Simulation summary

When the surface reaction Ir(cyclo[CCHCHCHCH])(CH2CHCHCH2)_ads → Ir(CH2CHCHCH2)_ads + cyclo[CCHCHCHCH]_ads on Ir(211) is calculated with rev-vdW-DF2, the Ir-C bond length in the transition state (breaking bond) is 2.94 angstrom, the magnitude of the imaginary frequency at the transition state in the rigid-slab approximation is 91 cm⁻¹, the q_Bader(ads) at the TS is -0.22 e and the zero-point vibrational energy correction to the forward reaction barrier is -0.02 eV.